Calculated properties

## cadmium pyroborate (Cd2B2O5) (P-1)
PBE results
maximum first-shell Cd–neighbour separation r_max: 2.550 Å

## Pb3Ti2SnO9 (Pm), +2.25% biaxial strain in the (001) plane, other dimensions held
PBEsol results
calculated Eg (direct): 2.166 eV

## FeCo2Ni (P4/mmm)
optB88-vdW results
near-Fermi-level density of states (DOS, window half-width ≈ 0.2 eV): 0.943 states/eV per atom
average Fermi velocity: 3.279 10⁵ m/s
spin polarization near EF: -61.21 %
largest atomic spin magnetic moment: 2.676 μB

## YSc2InN4 (R-3m), -1.2% uniaxial strain along [0001]
PBEsol results
direction-averaged hole mass mh (harmonic mean): 0.530 m_0
strain-induced change in total energy: 1.895 meV atom⁻¹
σ_uniaxial (tensile > 0): -3.918 GPa

## GeSi5 (Imm2), +3% uniaxial strain along [001]
CHGNet 0.3.0 (machine-learned potential) results
remark: without LO-TO splitting
highest optical phonon frequency at Γ: 383 1/cm

## MnFeNi6 (P4/mmm), +1.6% biaxial strain in the (001) plane
PBE results
(001) out-of-plane strain: -1.794 %

## MgZn3O4 (I-42m), -0.75% biaxial strain in the (001) plane
PBE results
unit cell dimension a: 4.586 Å
c-axis length: 9.339 Å
calculated density: 4.809 g/cm3
average nearest-neighbor distance ⟨dNN⟩: 1.989 Å
shortest Zn–neighbor distance in the first coordination shell: 2.003 Å
maximum first-shell Zn–neighbour separation r_max: 2.004 Å

## Mo2S3Te (P-3m1), P3m1 order with 5% unlike pairs
r²SCAN results
remark: doubtful: it includes the strain energy of another functional's geometry
formation energy: -0.77 eV/atom

## ZrCr4N5 (I4/mmm)
PET-OMat-S (machine-learned potential) results
G_VRH: 125.5 GPa
aggregate Young's modulus Y (VRH): 306.3 GPa
elastic constant C11: 365.3 GPa
elastic constant C12: 105.2 GPa
elastic constant C13: 72.20 GPa
elastic constant C33: 415.5 GPa

## Cu4TiS4 (I-42m)
LDA results
volume per atom: 16.4 A^3/atom

## SiGe5N8 (Pm), +3% biaxial strain in the (001) plane, other dimensions held
HSE06@PBE results
calculated Eg (direct): 3.356 eV

## YAl3O6 (R3)
PBEsol results
formation energy: -3.21 eV/atom

## β-germanium nitride (P6_3/m)
PBE+D3(BJ) results
calculated electronic band gap: 1.86 eV

## W2TaMoP4 (P-6m2)
PBE results
volume per atom: 14.9 A^3/atom

## MnFe2 (P-3m1)
WC results
magnetic moment: 1.67 μ_B/atom

## Ca3ZnO4 (R-3m)
LDA results
lowest zone-center optical phonon frequency (negative if imaginary): 80.16 1/cm